First-principles data

When a substitutional Mn impurity at the Ti site (MnTi) in ordered Hf₀.₅Ti₀.₅Si [No. 26] (1/8 substitution) is calculated with r2SCAN+rVV10 (remark: doubtful: it includes the strain energy of another functional's geometry), the substitution energy E_sub is 1.76 eV.
We ran SevenNet-0 (machine-learned potential) on the (100) surface of Co2ZrSi2 [I4/mmm] (3.7 Å film) and found that its surface energy per unit area is 2.14 J/m2.